First-principles data

Formula	Functional	Remark	Adatom binding energy at the foot of the step, relative to the free atom (negative if bound) [eV]
lone iridium adatom at a B step on Ir(111) whose edge has antimony in every second site	DFT-PBEsol	the same calculation in r2SCAN+rVV10 missed its lab check on metal adatoms; the adatom is metastable, as it's lower once it enters or rearranges the surface; the added element's arrangement is assumed	-6.989
lone copper adatom at a B step on Cu(111) whose edge has tungsten in every second site	RPBE	the same calculation in r2SCAN+rVV10 missed its lab check on metal adatoms; the adatom is partly embedded, or the surface buckles under it; the added element's arrangement is assumed	-3.136